crystal, case, method, remark, C_Q(⁷¹Ga) [MHz], quadrupolar asymmetry
underdense amorphous InGaZnO4 of density 5.24 g/cm³, "Ga atom (bonded to 4 O at 1.85 to 1.88 Å), defect-free, quenched sample 1", DFT (r2SCAN), such values missed their lab check; a learned potential made the glass, 4.8, 0.67